Calculated properties

| Crystal | Symmetry | Method | Remark | Result |
|---|---|---|---|---|
| orthorhombic Nb2B3 | Cmcm | r2SCAN+SOC | not checked against measurements | electron-phonon coupling constant λ 0.406; λtr (∥ a) 0.421; b-axis transport EPC constant 0.411; transport electron-phonon coupling strength λtr for current along c 0.396; logarithmically averaged phonon energy ħω_log 35.5 meV |
| hexagonal PbPt | - | RPBE | not checked against measurements | electron-phonon coupling constant λ 0.829; λtr (∥ a) 0.688; transport electron-phonon coupling strength λtr for current along c 0.830; logarithmically averaged phonon energy ħω_log 6.37 meV |
| rhombohedral Pd3Ca2Ge | R-3m | r²SCAN | not checked against measurements | electron-phonon coupling constant λ 0.193; λtr (∥ a) 0.189; transport electron-phonon coupling strength λtr for current along c 0.214; logarithmically averaged phonon energy ħω_log 13.4 meV |
| B11 CuTi | - | PBEsol | not checked against measurements | electron-phonon coupling constant λ 0.291; λtr (∥ a) 0.297; transport electron-phonon coupling strength λtr for current along c 0.291; logarithmically averaged phonon energy ħω_log 19.8 meV |